[r2SCAN+rVV10] orthorhombic InGaGe2Te (C2221): shear modulus = 29 GPa, modulus of elasticity = 74 GPa